Computed values

* hexagonal ScTaSe2Te2 (P-6m2): rev-vdW-DF2 N(E) within ~0.2 eV of EF 0.958 states/eV per atom
* paraelectric LiNbO3, under biaxial strain of -3% in the (11-20) plane, other dimensions fixed: DFT (PBE) average nearest-neighbor distance ⟨dNN⟩ 1.919 Å, smallest first-neighbour distance of lithium 1.905 Å, distance from Li to its farthest first-shell neighbor 1.918 Å